DFT results

Task: estimate the HSE06-D3(BJ)//r2SCAN+rVV10 result for the reaction [C2H5S]* + HfCl4 → Cl* + [C2H5S]HfCl3 at a full inhibitor layer of ethanethiol (bound by EtSH + OH* → C2H5S* + H2O; 3.3 per nm²) on amorphous HfO2 with 6.7 OH per nm² (1.19 nm² cell) (remark: not checked against measurements; in the adsorbed product the ligand only bridges to the surface; one patch of a glass that a learned potential made).
Answer: reaction energy from the separated reactants to the adsorbed products -1.44 eV

Q: What does RPA@PBEsol//r2SCAN+rVV10 give for SiCl₄ on an a-Si₃N₄ slab with 4.3 NH₂ and 4.3 NH per nm² (coverage 0.86 per nm², intact) (remark: not checked against measurements; one small patch, and a learned potential made the glass; the surface is metastable, as it has a lower form; a bond of the surface opens)?
A: The adsorbate binding energy Eb (more negative = stronger binding) is -0.66 eV.

Q: What does DD-PBE0 give for incorporated water (one molecule, as H2O or two hydroxyls) in low-density InGaZnO₄ glass (ρ = 5.24 g·cm⁻³) (remark: a learned potential made the glass; not checked against measurements, and a related check on crystals missed)?
A: The standard deviation over sites beside voids of the energy as two hydroxyls less that as the whole molecule is 0.19 eV.

Q: What does ωB97X-D3(BJ) give for gaseous InCl2(NSi2H6)⁻ (doublet, anion of: dichloro(disilylamido)indium)?
A: The distance from the indium centre to a ligand chlorine atom is 2.432 Å, the indium–nitrogen distance is 2.123 Å, the chlorine–indium–chlorine angle is 110 ° and the Cl-In-N bond angle is 103 °.

Task: estimate the PBEsol on rescaled r2SCAN geometries result for a freestanding 0.24-nm-thick (111)-oriented thin film of Ag [Fm3̄m] (1 atomic layer, 300 K, current along [10-1]) (remark: not checked against measurements).
Answer: Sharvin conductance per width GSh/W at a Fermi-level offset of -0.2 eV 3.00 G₀/nm, Sharvin conductance per width GSh/W at a Fermi-level offset of -0.1 eV 3.04 G₀/nm, Sharvin conductance per width GSh/W at a Fermi-level offset of +0.1 eV 3.12 G₀/nm and Sharvin conductance per width GSh/W at a Fermi-level offset of +0.2 eV 3.16 G₀/nm

Task: estimate the B2GP-PLYP-D3(BJ)//ωB97X-D3(BJ) result for the O-loss channel forming ReO₂Cl⁻ in DEA to gaseous ReO₃Cl (remark: not checked against measurements).
Answer: thermochemical onset at 0 K 3.86 eV

Q: What does ωB97M-V//ωB97X-D3(BJ) give for the gas-phase dissociation Rh(EtCp)(cod)⁺ → Rh(cod) + EtCp⁺ (cod: 1,5-cyclooctadiene) (remark: not checked against measurements; a ground state's spin is unsure)?
A: The energy of dissociation at 0 K is 5.51 eV.

Task: estimate the DFT-PBEsol result for wurtzite GaN with Be on 8.33% of the cation sites and Ti on 8.33% of the cation sites (stress-free, one quasi-random Ga40Be4Ti4N48 cell, single domain) (remark: not checked against measurements).
Answer: 33 component of the piezoelectric stress tensor e 0.76 C m⁻², 31 component of the piezoelectric stress tensor e -0.36 C m⁻², 15 component of the piezoelectric stress tensor e -0.22 C m⁻² and effective piezoelectric stress coefficient e31,f of a clamped film -0.58 C m⁻²

Task: estimate the HSE06-D3(BJ)//r2SCAN+rVV10 result for bis(ethylcyclopentadienyl)ruthenium adsorbed on a full inhibitor layer of butanethiol (bound by BuSH + OH* → C4H9S* + H2O; 5.7 per nm²), less one molecule per cell, on wurtzite CoO(0001) with 5.7 bridging OH per nm² (a model of cobalt's native oxide) (1.40 nm² cell) (remark: not checked against measurements).
Answer: adsorption energy for molecular (undissociated) adsorption, negative if favourable -0.59 eV

Task: estimate the RPBE//rev-vdW-DF2 result for the reaction H2* + Cl* → HCl* + H* on Si-terminated IrSi(011) (axes b < a < c).
Answer: ETS − EIS, with the reactants adsorbed separately as the initial state 1.05 eV

Task: estimate the optB88-vdW//rev-vdW-DF2 result for *HCOO → *CO₂ + *H on Ir(111) predosed with fluorine to 13.6 atoms nm⁻² (1.03 nm² cell) (remark: not checked against measurements).
Answer: energy of reaction with all species adsorbed separately 0.31 eV

Q: What does rev-vdW-DF2//r2SCAN+rVV10 give for the reaction O-H* + O-Co(C5H5)* → (O)2Co* + CpH (later ligand exchange; following O-H* + CoCp2 → O-Co(C5H5)* + CpH; the grafted Co is bonded to one O and two OH of the surface) on α-Al₂O₃(0001), hydroxylated, 15.3 bridging OH groups/nm² (1.37 nm² cell) (remark: not checked against measurements; its electronic state is in doubt; the initial surface has a lower form; the reference surface isn't in its lowest form; the surface rearranged as it relaxed)?
A: The energy change of reaction, final state = separated products is 2.59 eV, the overall reaction energy to separated products, best site found is 2.06 eV and the E_rxn, adsorbed final state, no desorption is 0.96 eV.

Task: estimate the LC-ωPBE-D3(BJ)/SMD//B3LYP-D4 with no outer waters result for the ligand substitution [Ni(H₂O)₆]²⁺ + C₄H₄O₄²⁻ ⇄ [Ni(C₄H₄O₄)(H₂O)₅]⁰ + H₂O in aqueous medium (ligand, in any protonation state: succinate) (remark: the same calculation in ωB97M-V/SMD missed its lab check; the method's mean absolute error on like measurements is 8.8 log units).
Answer: decadic logarithm of the complexation constant at 25 °C 13.2

Q: What does HSE06 (partly with r2SCAN force constants) + T-matrix and Boltzmann transport give for K_Ga in GaAs (charge -2, K relaxed off the site, no free-carrier scattering, 1e20 defects/cm³) (remark: the same calculation in r2SCAN missed its lab check on dopants that give free carriers; the defect's scattering is probably a little low; from a small supercell, whose images affect the defect strongly; rough, as an atom is too loosely held to be harmonic)?
A: The kL (T = 300 K, boundary scattering length 20 nm) is 4.85 W/m·K, the kL (T = 300 K, boundary scattering length 100 nm) is 8.12 W/m·K and the kL (T = 300 K, boundary scattering length 1000 nm) is 11.7 W/m·K.

Task: estimate the DFT-r2SCAN result for an In atom (neighbours O at 2.07, 2.11, 2.12 and 2.29 Å; H at 2.40 Å; nearest metal Zn at 2.90 Å; 1.94 Å from the defect) at an O vacancy holding one H (charge 0; as H on metal; the missing O was bonded to 2 In, 1 Ga and 1 Zn; nearest metals Zn at 1.9 Å, In at 1.9 Å, Zn at 2.7 Å, In at 2.7 Å and In at 3.5 Å) in amorphous InGaZnO_x (In/Ga/Zn molar ratio 4/1/1) (remark: not checked against measurements; a learned potential made the glass; it may ionize in a larger cell; this method's Ga and In couplings were 30 to 70% too small in two measured radicals; the isotropic part lacks core polarization; this form is never the stable one in HSE06).
Answer: ¹¹⁵In isotropic hyperfine coupling constant 1502 MHz, A_min(¹¹⁵In) (hyperfine principal value of smallest magnitude) 1450 MHz, ¹¹⁵In hyperfine coupling tensor principal component (intermediate in magnitude) 1452 MHz and largest-magnitude eigenvalue of the In-115 hyperfine matrix 1604 MHz

Task: estimate the DD-r2SCAN + one-dimensional multiphonon theory with HSE06 coupling result for Re_Si in low quartz (SiO₂) (net spin 1 μB at charge 0 and 2 μB at charge -1, in a metastable form at charge -1) (remark: a lower electronic state was found; from an extrapolated curve; other routes probably dominate; depends on where the coupling is taken; such values missed their lab check badly, and real capture can be far faster).
Answer: electron capture cross section by direct multiphonon emission at room temperature for the defect in charge state 0 1.6e-21 cm²

Q: What does r2SCAN on HSE06 geometries give for a nearest-neighbor V_O–V_O pair in HfZrO₄ [Pc] (polar orthorhombic phase, Hf and Zr in alternate (001) planes, charge +1, spin 1/2, on the O site with 1 Hf and 2 Zr at a mean 2.11 Å and the O site with 2 Hf and 2 Zr at a mean 2.19 Å, about C1 symmetry, nucleus: O with 2 Zr at 2.11 to 2.24 Å and 2 Hf at 2.20 to 2.24 Å, 4.54 Å from the atom with the most spin) (remark: in a test radical the isotropic part was over 25% off the all-electron value)?
A: The ¹⁷O isotropic hyperfine coupling constant is -10.6 MHz and the anisotropic part b of the ¹⁷O hyperfine interaction (A∥ = a_iso + 2b) is -4.00 MHz.

Task: estimate the r2SCAN+rVV10 result for the band of the rock of CH3 bonded to Si (mixed with the rock of CH3 bonded to Al and Si; the 2nd highest in wavenumber of 3 such; 2 modes per cell) at the reacting site after the step SiMe3(NMe2) → SiMe3* + NMe2* on bare AlN(10-10) (0.9 nm² cell) (remark: not checked against measurements; the product may have lower forms).
Answer: integrated IR absorption intensity per cell, polarised along the surface normal 0.6 km/mol

Q: What does r2SCAN on HSE06 geometries give for Ga_Ti in rutile TiO₂ (charge 0, spin 1/2, about C1 symmetry, nucleus: O with 3 Ti at 1.93 to 2.02 Å, 2.75 Å from the atom with the most spin, mean of 2 alike) (remark: in a test radical the isotropic part was over 25% off the all-electron value)?
A: The ¹⁷O isotropic hyperfine coupling constant is -7.48 MHz and the anisotropic part b of the ¹⁷O hyperfine interaction (A∥ = a_iso + 2b) is -6.15 MHz.

Q: What does B2GP-PLYP-D3(BJ)//ωB97X-D3(BJ) give for the gas-phase dissociation Rh(acac)(cod) → Rh(acac) + cod (acac: acetylacetonato, cod: 1,5-cyclooctadiene) (remark: not checked against measurements; a ground state's spin is unsure)?
A: The 0 K bond dissociation energy is 4.31 eV.

Q: What does harmonic transition-state theory on optB88-vdW//rev-vdW-DF2 give for the reaction CH2CHCH2O* → CH2CHCH2* + O* on Rh(111) (remark: the same calculation in rev-vdW-DF2 missed its lab check on barriers)?
A: The log10 of the forward rate coefficient in s⁻¹ at 200 °C is 6.7, the log10 of the forward rate coefficient in s⁻¹ at 300 °C is 7.9, the log10 of the forward rate coefficient in s⁻¹ at 400 °C is 8.8 and the log10 of the reverse reaction rate per site in s⁻¹ at unit coverages and 300 °C is 0.8.

Task: estimate the DD-PBE0 result for F interstitial in 10:1:1 (In:Ga:Zn) amorphous In-Ga-Zn oxide (at a site where it rests at charge -1 as a fluoride ion, with F bonded to In at 2.26 Å, In at 2.31 Å, Fermi level at the conduction band minimum, against ½F2) (remark: a learned potential made the glass; not checked against measurements; one site in one model).
Answer: ΔEf (charge -1) -3.75 eV

Task: estimate the HISS result for V_Si in zircon-type HfSiO₄ (net spin 1 μB at charge -1 and 2 μB at charge -2, in a metastable form at charge -2) (remark: one charge is never the lowest (negative U); this method missed its lab check).
Answer: charge-state transition level (−/2−) referenced to the VBM 6.88 eV and charge-state transition level (−/2−) under the CBM 1.33 eV

Q: What does ωB97M-V//ωB97X-D3(BJ) give for the gas-phase ligand exchange Rh(acac)(cod) + AlH3 → RhH(cod) + AlH2(acac) (acac: acetylacetonate, cod: 1,5-cyclooctadiene)?
A: The κ_Eckart (highest TS, 100 °C) is 1, the κ_Eckart (highest TS, 200 °C) is 1, the κ_Eckart (highest TS, 300 °C) is 1 and the κ_Eckart (highest TS, 400 °C) is 1.